Computed values

[RPBE//r²SCAN+rVV10] F-covered TiN(111) with all sites of the next N plane occupied by F, reaction F* + MoOCl4 → Cl* + MoOFCl3, in-plane cell area 0.93 nm² (remark: r2SCAN+rVV10 missed its lab check on barriers; a lower path may exist; a structure isn't fully relaxed; includes a rearrangement of the surface; its electronic state is in doubt; other bonds change too; the path was followed in a higher electronic state; the saddle may be that of another motion): transition-state energy relative to the adsorbed state = 0.57 eV
[optB88-vdW//r²SCAN+rVV10] H-passivated Ge(100)-2×1 with each dimer atom bonded to one H, reaction Ge-H* + MoCl5 → Ge-MoCl4* + HCl, in-plane cell area 1.28 nm² (remark: r2SCAN+rVV10 missed its lab check on barriers; an electron probably moves on adsorption): transition-state energy relative to the adsorbed state = 0.57 eV
[HSE06-D3(BJ)//r²SCAN+rVV10] AlN(0001), with NH2 on three in four of the top Al atoms and NH3 on the rest, carrying the product of RuCpEt(CO)2 → Ru(C5H5)Et(CO)* + CO, reaction Ru(C5H5)Et(CO)* + H2 → Ru(C5H5)Et(CO)(H2) (which leaves the surface, with the co-reactant's H-H bond parted), in-plane cell area 1.00 nm² (remark: not checked against measurements; the polar slab has an unscreened field; the precursor's own reaction is doubtful): transition-state energy relative to the adsorbed state = 0.67 eV, saddle-point energy relative to the isolated reactants = 0.57 eV, reaction energy from the separated reactants to the adsorbed products = -0.47 eV, reaction energy from the separated reactants to the separated products = 0.12 eV, by-product desorption energy = 0.59 eV
[rev-vdW-DF2//r²SCAN+rVV10] native oxide of molybdenum, modeled as amorphous MoO3 with 4.1 OH per nm², reaction O-H* + Ru(cymene)(chd) → O-Ru(cymene)(chd·H)* (Ru(cymene)(chd) = (1,3-cyclohexadiene)(p-cymene)ruthenium), in-plane cell area 1.46 nm² (remark: r2SCAN+rVV10 missed its lab check on barriers; a lower path may exist; from a constrained structure, not a true saddle; one patch of a glass that a learned potential made): transition-state energy relative to the adsorbed state = 1.16 eV, saddle-point energy relative to the isolated reactants = -0.44 eV
[r²SCAN+rVV10] amorphous Al2O3 at an OH density of 7.2 per nm² with adsorbed Ru(chd)(CO)2*, formed by loss of CO from Ru(chd)(CO)3, reaction Ru(chd)(CO)2* + H2 → Ru(chd)(CO)2(H2) (which leaves the surface), in-plane cell area 1.11 nm² (remark: not checked against measurements; one patch of a glass that a learned potential made; the saddle may be that of another motion; the slab has a lower form): transition-state energy relative to the adsorbed state = 0.73 eV, saddle-point energy relative to the isolated reactants = 0.62 eV
[optB88-vdW//r²SCAN+rVV10] a-HfO2 slab with 6.7 surface OH per nm², reaction O-H* + Mo(NMe2)4 → O-Mo(NMe2)3* + HNMe2 (Mo(NMe2)4 = tetrakis(dimethylamido)molybdenum), in-plane cell area 1.19 nm² (remark: r2SCAN+rVV10 missed its lab check on barriers; a spin crossing wasn't calculated; a structure isn't fully relaxed; its electronic state is in doubt; one patch of a glass that a learned potential made; the path was followed in a higher electronic state): transition-state energy relative to the adsorbed state = 0.17 eV
[rev-vdW-DF2//r²SCAN+rVV10] dimerized Si(100)-(2×1) slab bearing one NH2 per dimer along one side of the row and one H per dimer along the other, reaction Si-H* + RuCp2 → Si-Ru(C5H5)* + CpH (RuCp2 = bis(cyclopentadienyl)ruthenium), in-plane cell area 1.18 nm² (remark: r2SCAN+rVV10 missed its lab check on barriers): transition-state energy relative to the adsorbed state = 2.18 eV, saddle-point energy relative to the isolated reactants = 1.56 eV
[rev-vdW-DF2//r²SCAN+rVV10] clean (110) facet of Mo, reaction MoF6 → MoF5* + F* at a full inhibitor layer of butylphosphonic acid (bound by BuPO3H2 → PC4H10O3* + ½ H2; 5.9 per nm²), in-plane cell area 1.54 nm² (remark: not checked against measurements; a structure isn't fully relaxed; from a constrained structure, not a true saddle; its electronic state is in doubt; the adsorbed precursor is ionized, so this holds only at about one per cell; the inhibitors move aside, over an unknown barrier): transition-state energy relative to the adsorbed state = 6.45 eV
[rev-vdW-DF2//r²SCAN+rVV10] β-Si3N4(0001) with 6.0 OH and 6.0 NH per nm², carrying the product of Mo(cht)(CO)3 → Mo(cht)(CO)2* + CO, reaction Mo(cht)(CO)2* + H2 → Mo(cht)(CO)2(H2) (which leaves the surface), in-plane cell area 1.50 nm² (remark: not checked against measurements; the precursor's own reaction is doubtful; the slab has a lower form): transition-state energy relative to the adsorbed state = 0.65 eV, saddle-point energy relative to the isolated reactants = 0.58 eV, reaction energy from the separated reactants to the adsorbed products = 0.09 eV, reaction energy from the separated reactants to the separated products = 0.64 eV, by-product desorption energy = 0.55 eV
[ωB97M-V//r²SCAN+rVV10] hydroxylated m-ZrO2(-111) with 4.5 nm⁻² bridging OH, after O-H* + MoO2Br2 → O-MoO2Br* + HBr, reaction MoO2Br* + H2 → MoHOBr(OH)*, in-plane cell area 1.33 nm² (remark: not checked against measurements): transition-state energy relative to the adsorbed state = 1.88 eV, saddle-point energy relative to the isolated reactants = 1.68 eV, reaction energy from the separated reactants to the adsorbed products = 0.14 eV
[rev-vdW-DF2//r²SCAN+rVV10] pristine cubic TaN(100), distorted, reaction HfCl4 → HfCl3* + Cl* at a full inhibitor layer of acetic acid (bound by AcOH → C2H3O2* + ½ H2; 5.2 per nm²), in-plane cell area 1.54 nm² (remark: not checked against measurements; its electronic state is in doubt; the ideal slab's distortion is peculiar to this cell): transition-state energy relative to the adsorbed state = 2.04 eV
[RPBE//r²SCAN+rVV10] bare Cu(111), reaction Hf(MeCp)2Me2 → Hf(MeCp)2Me* + Me* (Hf(MeCp)2Me2 = dimethylbis(methylcyclopentadienyl)hafnium), 1.48 nm² cell (remark: r2SCAN+rVV10 missed its lab check on barriers): transition-state energy relative to the adsorbed state = 1.54 eV, saddle-point energy relative to the isolated reactants = 2.17 eV
[r²SCAN+rVV10] a-SiO2 slab with 4.1 surface OH per nm², reaction O-H* + Y(MeCp)3 → O-Y(MeCp)2* + MeCpH (Y(MeCp)3 = tris(methylcyclopentadienyl)yttrium), in-plane cell area 1.45 nm² (remark: this method missed its lab check on barriers; one patch of a glass that a learned potential made; the slab has a lower form): transition-state energy relative to the adsorbed state = 0.54 eV, saddle-point energy relative to the isolated reactants = -0.87 eV
[RPBE//r²SCAN+rVV10] (0001) surface of ruthenium with all fcc hollow sites occupied by hydrogen atoms, reaction Ru(tmm)(CO)3 → C7H5O3Ru* + H* (by C-H scission; Ru(tmm)(CO)3 = tricarbonyl(trimethylenemethane)ruthenium), in-plane cell area 1.01 nm² (remark: r2SCAN+rVV10 missed its lab check on barriers): transition-state energy relative to the adsorbed state = 2.60 eV, saddle-point energy relative to the isolated reactants = 2.89 eV
[optB88-vdW//r²SCAN+rVV10] bare C54-phase TiSi2(001), reaction Ru(EtCp)(dmpd) → Ru(EtCp)* + dmpd* (Ru(EtCp)(dmpd) = (2,4-dimethylpentadienyl)(ethylcyclopentadienyl)ruthenium), in-plane cell area 1.57 nm² (remark: r2SCAN+rVV10 missed its lab check on barriers; a higher saddle may lie on the way; its electronic state is in doubt; the adsorbed molecule has a nearly broken bond; the saddle may be that of another motion; the slab has a lower form): transition-state energy relative to the adsorbed state = 0.51 eV
[rev-vdW-DF2//r²SCAN+rVV10] amorphous WO3, OH coverage 4.1 nm⁻² (native WOx model), reaction Ru(chd)(CO)3 → C9H7O3Ru* + H* (by C-H scission; Ru(chd)(CO)3 = tricarbonyl(1,3-cyclohexadiene)ruthenium), in-plane cell area 1.46 nm² (remark: r2SCAN+rVV10 missed its lab check on barriers; a higher saddle may lie on the way; an unconfirmed saddle; one patch of a glass that a learned potential made): transition-state energy relative to the adsorbed state = 2.03 eV, saddle-point energy relative to the isolated reactants = 1.39 eV
[rev-vdW-DF2//r²SCAN+rVV10] bare W(110), reaction C5H7N2* + H2O → IMe + OH* at a full inhibitor layer of 1,3-dimethylimidazol-2-ylidene (bound by IMe → C5H7N2* + ½ H2; 3.4 per nm²), 1.48 nm² cell (remark: r2SCAN+rVV10 missed its lab check on layers' densities and losses; other bonds change too): transition-state energy relative to the adsorbed state = 0.55 eV, saddle-point energy relative to the isolated reactants = 0.23 eV, reaction energy from the separated reactants to the adsorbed products = -0.55 eV, reaction energy from the separated reactants to the separated products = 0.97 eV, by-product desorption energy = 1.52 eV
[r²SCAN+rVV10] clean (0001) facet of Co, reaction Ru(chd)(CO)3 → C9H7O3Ru* + H* (by C-H scission; Ru(chd)(CO)3 = tricarbonyl(1,3-cyclohexadiene)ruthenium), in-plane cell area 0.84 nm² (remark: this method missed its lab check on barriers; a higher saddle may lie on the way; a lower path may exist): transition-state energy relative to the adsorbed state = 0.54 eV, saddle-point energy relative to the isolated reactants = -2.29 eV
[rev-vdW-DF2//r²SCAN+rVV10] Si0.5Ge0.5(100) with OH on the Si end and H on the Ge end of each dimer, placed on alternate sides of the row, reaction Ge-H* + MoO2Cl2 → Ge-(MoO2Cl2·H)*, in-plane cell area 1.22 nm² (remark: r2SCAN+rVV10 missed its lab check on barriers; a lower, reacted state exists; one random arrangement of the alloy): transition-state energy relative to the adsorbed state = 0.66 eV
[RPBE//r²SCAN+rVV10] clean NiAl (110) facet, reaction Hf(MeCp)2Me(OMe) → Hf(MeCp)2(OMe)* + Me* (Hf(MeCp)2Me(OMe) = methoxo(methyl)bis(methylcyclopentadienyl)hafnium), in-plane cell area 0.92 nm² (remark: r2SCAN+rVV10 missed its lab check on barriers): transition-state energy relative to the adsorbed state = 1.50 eV, saddle-point energy relative to the isolated reactants = 2.09 eV
[optB88-vdW//r²SCAN+rVV10] amorphous Ta2O5 with an OH density of 4.7 per nm², holding the product of O-H* + MoOF4 → O-MoOF3* + HF, reaction MoOF3* + H2 → MoHF3(OH)*, in-plane cell area 1.27 nm² (remark: not checked against measurements; one patch of a glass that a learned potential made; the precursor's own reaction is doubtful; the slab has a lower form): transition-state energy relative to the adsorbed state = 2.34 eV, saddle-point energy relative to the isolated reactants = 2.24 eV, reaction energy from the separated reactants to the adsorbed products = 1.17 eV
[optB88-vdW//r²SCAN+rVV10] disordered RuO2 layer on Ru(0001), with 3.8 OH per nm² (a model of ruthenium's native oxide), carrying the product of O-H* + MoOF4 → O-MoOF3* + HF, reaction MoOF3* + H2 → MoHF3(OH)*, 1.57 nm² cell (remark: not checked against measurements; its electronic state is in doubt; one patch of a glass that a learned potential made): transition-state energy relative to the adsorbed state = 1.99 eV, saddle-point energy relative to the isolated reactants = 1.87 eV, reaction energy from the separated reactants to the adsorbed products = 1.02 eV
[optB88-vdW//r²SCAN+rVV10] a-InGaZnO4 slab with 6.9 surface OH per nm², reaction O-H* + RuO4 → O-RuO3(OH)*, in-plane cell area 1.16 nm² (remark: r2SCAN+rVV10 missed its lab check on barriers; its electronic state is in doubt; one patch of a glass that a learned potential made; the slab has a lower form): transition-state energy relative to the adsorbed state = 1.21 eV, saddle-point energy relative to the isolated reactants = 0.39 eV
[rev-vdW-DF2//r²SCAN+rVV10] clean (111) facet of Pt, reaction Ru(acac)2(CO)2 → C12H13O6Ru* + H* (by C-H scission; Ru(acac)2(CO)2 = bis(acetylacetonato)dicarbonylruthenium), in-plane cell area 1.67 nm² (remark: r2SCAN+rVV10 missed its lab check on barriers; the adsorbed molecule has a nearly broken bond): transition-state energy relative to the adsorbed state = 0.86 eV